Calculated properties

r2SCAN predicts that Ba3Rh(CN)3 (P63/m) (at 300 K) has a lattice thermal conductivity of 2.2 W/m-K, an isotope-pure lattice thermal conductivity (LTC) of 2.3 W/m-K, a κ_lat (grain size 100 nm) of 1.6 W/m-K, a thermal diffusivity due to phonons of 1.5 mm²/s and a heat-capacity-weighted mean anharmonic linewidth relative to frequency (%) of 2.1.